First-principles data

InO (No. 139), H$_\text{i}$ by r²SCAN with HSE06 band edges -> transition level above valence band (+1/0) 1.61 eV, transition level below conduction band (+1/0) 0.02 eV
CdI (No. 164) by r²SCAN+rVV10 -> layer ionisation energy 6.07 eV, layer electron affinity 3.30 eV, layer thickness between outermost nuclei 5.96 Å, layer strain when freed 0.0 %, layer spacing in the crystal 9.43 Å, shortest contact between layers 4.25 Å